Simulation summary

r2SCAN+SOC gives a neutral F monovacancy (2-fold site) in TlCuF$_3$ (I4/mcm, tetragonal) (30-atom cell) a D(E) averaged from about 0.4 eV below to about 0.4 eV above E$_F$ of 0.302 states/eV per atom.
r2SCAN+D3(BJ) predicts that the (11-20) surface of MgZnGa (P-6m2, hexagonal) (8.7 Å film) (remark: doubtful) has a D(E) averaged from about 0.2 eV below to about 0.2 eV above E$_F$ of 0.382 states/eV per atom.
r2SCAN+SOC predicts that SrCu$_4$As$_2$ (P4$_2$/mnm, tetragonal) has a D(E) averaged from about 0.4 eV below to about 0.4 eV above E$_F$ of 0.226 states/eV per atom.
HSE predicts that Zr-site Ti in ZrPdSi (Pnma, orthorhombic) (1 in 8) has a calculated electronic gap between occupied and empty levels of 0.000 eV.
r²SCAN gives CuAgHgSiS$_4$ (I-4, tetragonal) a formation energy from the elements of -0.46 eV/atom.
r2SCAN+rVV10 gives the (001) surface of CsVSe$_2$ (C2/c, monoclinic) (10.6 Å film) an IP of 3.99 eV.
r²SCAN predicts that the (010) surface of Ca$_2$Rh$_2$Sb (C2/c, monoclinic) (11.3 Å film) has a D(E) averaged from about 0.2 eV below to about 0.2 eV above E$_F$ of 0.383 states/eV per atom.
rev-vdW-DF2 predicts that Rb$_2$NbVO$_2$I$_8$ (P-1, triclinic) has a net spin moment of 0.04 μ_B/atom.